Computed values

* cubic KLiTe in F4̄3m: r2SCAN D_calc 3.27 g/cm³, ΔE vs. competing phases 187 meV/atom, cohesive energy 2.65 eV per atom